According to r2SCAN, tetragonal Fe8NH (space group P4/mmm, No. 123) has a theoretical band-gap energy of 0.00 eV.
At the HSE06 level, tetragonal RbSiNH4F14 (space group I-4, No. 82) shows a theoretical band-gap energy of 6.54 eV.